Q: What does r2SCAN+rVV10 give for AcTeF (P6_3/mmc, #194)?
A: The energy spacing of the two uppermost valence bands is 0.00 eV.

Q: What does r2SCAN+rVV10 give for FrBrCl2 (R-3m, #166)?
A: The energy spacing of the two uppermost valence bands is 0.00 eV.

Q: What does r2SCAN+rVV10 give for K2NaTaTe4 (I-42m)?
A: The energy spacing of the two uppermost valence bands is 0.00 eV.

Task: estimate the r2SCAN+rVV10 result for K2BaZn2Se4 (C2/m, #12).
Answer: energy spacing of the two uppermost valence bands 0.14 eV

Task: estimate the r2SCAN+rVV10 result for C8H4BrNO3 (Pna2_1, #33).
Answer: energy spacing of the two uppermost valence bands 0.00 eV

Task: estimate the r2SCAN+rVV10 result for C6H16Cl2N12O (Cmc21).
Answer: energy spacing of the two uppermost valence bands 0.00 eV

Task: estimate the r2SCAN+rVV10 result for C14H6F8Si (C2/c, #15).
Answer: energy spacing of the two uppermost valence bands 0.00 eV

Task: estimate the DFT-r2SCAN result for BaPdO3 (C2/m, #12).
Answer: energy spacing of the two uppermost valence bands 0.00 eV

Task: estimate the r2SCAN+rVV10 result for Sr3S2I2 (C2/m, #12).
Answer: energy spacing of the two uppermost valence bands 0.00 eV

Q: What does r2SCAN+rVV10 give for C17H11BrN2 (P-1, #2)?
A: The energy spacing of the two uppermost valence bands is 0.08 eV.

Task: estimate the DFT-r2SCAN result for In(SeO4)F (C2/m, #12).
Answer: energy spacing of the two uppermost valence bands 0.01 eV

Q: What does r2SCAN+rVV10 give for C14H14N2O5 (P-1, #2)?
A: The energy spacing of the two uppermost valence bands is 0.01 eV.

Q: What does DFT-r2SCAN give for LaYCu2O2S2 (P4mm, #99)?
A: The energy spacing of the two uppermost valence bands is 0.00 eV.

Task: estimate the r2SCAN+rVV10 result for Cs4AtCl3 (Cmmm).
Answer: energy spacing of the two uppermost valence bands 0.17 eV

Task: estimate the r2SCAN+rVV10 result for C10H8N2O4 (P21).
Answer: energy spacing of the two uppermost valence bands 0.00 eV

Task: estimate the r2SCAN+rVV10 result for Cs3Pb2CdBr9 (P-3m1, #164).
Answer: energy spacing of the two uppermost valence bands 0.60 eV

Task: estimate the DFT-r2SCAN result for LiY4CuO8 (Cmmm, #65).
Answer: energy spacing of the two uppermost valence bands 0.01 eV

Task: estimate the DFT-r2SCAN result for RbH5P2O8 (C2/c).
Answer: energy spacing of the two uppermost valence bands 0.00 eV

Task: estimate the DFT-r2SCAN result for anhydrous carnotite (KUVO6).
Answer: energy spacing of the two uppermost valence bands 0.00 eV

Q: What does r2SCAN+rVV10 give for Ba4Se3S (R-3m, #166)?
A: The energy spacing of the two uppermost valence bands is 0.00 eV.

Q: What does r2SCAN+rVV10 give for Ca3Bi2Te6 (R-3m, #166)?
A: The energy spacing of the two uppermost valence bands is 0.45 eV.

Q: What does DFT-r2SCAN give for NaAgCO3 (C2/c, #15)?
A: The energy spacing of the two uppermost valence bands is 0.00 eV.

Task: estimate the r2SCAN+rVV10 result for Rb4GaBr7 (C2, #5).
Answer: energy spacing of the two uppermost valence bands 0.18 eV

Task: estimate the r2SCAN+rVV10 result for C24H28N2O6 (P-1, #2).
Answer: energy spacing of the two uppermost valence bands 0.75 eV